{"compound": "reduced-density amorphous InGaZnO4 (ρ = 5.24 g cm⁻³)", "system": "In atom (bonded to 6 O at 2.10 to 2.51 Å), pristine, quenched model 2", "method": "HSE06 on r²SCAN geometries", "remark": "such values missed their lab check, which had only other elements; a learned potential made the glass", "QCC C_Q for In-115 [MHz]": 187}